Computed values

Calculations on Na4CuP2 in No. 166 with HSE06 (remark: doubtful: it includes the strain energy of another functional's geometry) yield a formation energy of -0.28 eV per atom.
With LDA, we obtain for Y3Cd2Al7 in No. 166 (remark: doubtful: it includes the strain energy of another functional's geometry) a formation energy of -0.40 eV per atom.
Calculations on TaV2S4Se2 in No. 156 with SevenNet-l3i5 (machine-learned potential) (remark: doubtful: it includes the strain energy of another functional's geometry) yield a formation energy of -0.80 eV per atom.
With HSE06, we obtain for Rb2TlPO4 in No. 44 a formation energy of -2.04 eV per atom.
With PBEsol, we obtain for HfCuSi in P63/mmc a formation energy of -0.61 eV per atom.
With r²SCAN, we obtain for ZrSeS in No. 115 a formation energy of -1.68 eV per atom.
With MACE-MPA-0 (machine-learned potential), we obtain for Au2CdSiSe2Te2 in Fmm2 a formation energy of -0.19 eV per atom.
Calculations on Ga2Al3B3N8 in No. 187 with MACE-MPA-0+D3(BJ) (machine-learned potential) yield a formation energy of -0.28 eV per atom.
Calculations on Ni3Pt5Si4 in I-42m (I-42m order with 42% unlike pairs) with optPBE-vdW yield a formation energy of -0.53 eV per atom.
With PBEsol, we obtain for In4Hf2GeO12 in No. 1 a formation energy of -2.26 eV per atom.
Calculations on NbPt2Al3 in No. 123 with LDA yield a formation energy of -0.73 eV per atom.
Calculations on Si2Ge3C in No. 156 with HSE06 yield a formation energy of 0.44 eV per atom.